Computed values

crystal & symmetry & method & magnetization M [μB per atom] \\
\hline
barium aluminum silicide (Ba$_3$Al$_7$Si$_{16}$) & P$\bar{4}$3n & r²SCAN & 0.0 \\
hafnium titanium oxide (HfTi$_2$O$_6$) & Pbcn & HSE & 0.0 \\
ZnCu$_2$BSe$_3$Cl & Pmn2$_1$ & HSE & 0.0 \\
indium sulfide (In$_3$S$_4$) & Cm & r²SCAN & 0.0 \\
SiTe (silicon monotelluride) & Pnma & HSE06+D3 & 0.0 \\
Sr3WO6 & P21/c & r2SCAN+U & 0.0 \\
lithium magnesium niobium oxide (Li$_2$MgNb$_4$O$_8$) & R$\bar{3}$m & r²SCAN & 0.0 \\
lanthanum gallium nitride (LaGaN$_2$) & I$\bar{4}$2d & r²SCAN & 0.0 \\
cesium lithium zinc telluride (CsLiZn$_2$Te$_3$) & P4$_2$/mmc & r2SCAN+rVV10 & 0.0 \\
LuScPdB3C3Bi & R3 & r²SCAN & 0.0 \\
TiRhSbO$_6$ & P4$_2$nm & r²SCAN & 0.0 \\
Mg2TiH6 & P-3m1 & r²SCAN & 0.0 \\